At the DFT (PBEsol) level, randomly placed Ge atoms on W sites in W (Im-3m) (3.0 per 100 lattice sites) shows a typical Ge–Ge NN distance of 5.32 Å, a typical interatomic distance from germanium to the closest tungsten atom of 2.73 Å and a typical W–W NN distance of 2.71 Å. At the DFT (PBEsol) level, randomly placed Ge atoms on Al sites in NiAl (Pm-3m) (11.8 per 100 lattice sites, or 24% of the Al sites) shows a typical Ge–Ge NN distance of 3.00 Å, a typical interatomic distance from germanium to the closest aluminum atom of 2.84 Å, a typical interatomic distance from germanium to the closest nickel atom of 2.44 Å, a typical Al–Al NN distance of 2.83 Å, a typical interatomic distance from aluminum to the closest nickel atom of 2.47 Å and a typical Ni–Ni NN distance of 2.82 Å.